Compound; Space group; Theory; Result
ScPb2TaO6; I4/m; HSE06 hybrid DFT; "calculated smallest direct gap 3.481 eV; energy relative to the Fm-3m phase -13.86 meV per atom"
Ac1 Fe1 H6 Na1; P3m1, trigonal; r2SCAN meta-GGA; mean atomic volume 10.4 Å3/atom
Cu1 Fe2 Si1; Fm-3m, cubic; BEEF-vdW; formation enthalpy -0.07 eV atom⁻¹
LaNiRhSn2; P4/nmm; PET-OMat-S (machine-learned potential); "C44 39.22 GPa; Poisson's ratio (Hill) 0.338; longitudinal wave velocity of the polycrystalline aggregate 4.156 km/s; aggregate shear-wave velocity VS 2.057 km/s; Debye temperature derived from elastic moduli 248.3 K"